{"formula": "subsurface N interstitial in CoSi(100) (Co/Si termination)", "case": "N adlayer at 5.1 at./nm² (4 at./cell), most weakly held atom buried at its energetically preferred site 2.15–4.3 Å down, rest of the layer still on the surface", "xc": "RPBE on rescaled rev-vdW-DF2 geometries", "remark": "the same calculation in rev-vdW-DF2 missed its lab check on pure metals; reference state: metastable, as a structure with two adatoms bonded lies lower", "energy referenced to nitrogen adsorbed on the surface [eV]": 2.11}